Computed values

adsorbate-free Ge(001)-(2x1), band of the Si-H stretch of SiH3 bonded to Si (the higher in wavenumber of 2 such; one mode per cell) at the reacting site after the step Si2H6(g) → Si2H5* + H* (at neighbouring atoms of two dimers in one row (bare Ge and bare Ge)), slab model with a cell area of 2.6 nm² by PBEsol (remark: the product may have lower forms) -> mean bond length ⟨r⟩ of the stretching bonds 1.502 angstrom
amorphous In-Zn-O with In:Zn = 1:1, Zn atom (bonded to 4 O; 2.42 Å from the defect) at an O vacancy holding one H (charge +1; as H on metal; the missing O was bonded to 1 In and 3 Zn; nearest metals Zn at 1.7 Å, In at 2.2 Å, Zn at 2.4 Å, Zn at 2.5 Å and In at 3.3 Å) by HSE06 on r2SCAN geometries (remark: such values missed their lab check; a learned potential made the glass) -> ⁶⁷Zn quadrupolar coupling constant C_Q -16.1 MHz
a-InGaZnO (In:Ga:Zn = 2:1:1), In atom (bonded to 6 O; 3.44 Å from the defect) at interstitial H (charge +1; as a hydroxyl; nearest metals In at 2.4 Å, In at 2.5 Å, Ga at 2.6 Å, In at 2.8 Å and In at 3.0 Å) by r²SCAN (remark: not checked against measurements; a learned potential made the glass; without the cell's charged background, about 0.2 eV higher per unit of positive charge; with the core hole its sign may differ) -> In 1s BE shift (initial state only) vs. mean In BE of the defect-free film -0.04 eV, ΔEB(In 1s, initial state) with respect to the same site in the defect-free cell 0.21 eV
oxygen vacancy, low-density amorphous InGaZnO4, 4.75 g/cc, sample #8 (168 atoms), Fermi level at the CBM, relative to ½O2 by HISS (remark: a learned potential made the glass; not checked against measurements) -> defect formation energy at the lowest-energy site, q = 0 2.78 eV
Nb [Im-3m], free-standing (110) slab, 0.7 nm thick,, 3-layer slab at 300 K, current in the [001] direction by RPBE on rescaled r2SCAN geometries (remark: not checked against measurements) -> ballistic conductance per unit width at E − EF = -0.2 eV 16.8 G₀/nm, ballistic conductance per unit width at E − EF = -0.1 eV 16.2 G₀/nm, ballistic conductance per unit width at E − EF = +0.1 eV 15.3 G₀/nm, ballistic conductance per unit width at E − EF = +0.2 eV 14.8 G₀/nm
gaseous InH3(AsH3) by PBE0-D3(BJ) -> molecular dipole moment 3.15 D, E(HOMO) -7.67 eV, theoretical HOMO/LUMO gap, ΔEH-L 6.66 eV, zero-point energy (ZPE) 108.4 kJ mol⁻¹, standard molar entropy at 298 K 339 J/(mol K), strongest IR band position (harmonic) 597 1/cm
Sc-substituted polar orthorhombic ZrO2 with Sc on 6.25% of cation sites, having compensating vacancies on 1.56% and uncompensated vacancies on 3.12% of its O sites, zero stress, single Zr30Sc2O61 SQS, single domain, axis 1 ∥ long axis, axis 3 ∥ P (fluorite reference) by r2SCAN+rVV10 (remark: not checked against measurements) -> elastic stiffness C44 79 GPa, elastic stiffness C55 79 GPa, elastic stiffness C66 109 GPa
Si, Si vacancy (V_Si), total magnetization (μB): 0 for q = 0, 1 for q = -1 by HSE06 (remark: the spin is unsure; such values missed their lab check) -> full width at half maximum of the emission band at 0 K for hole capture at charge -1 0.11 eV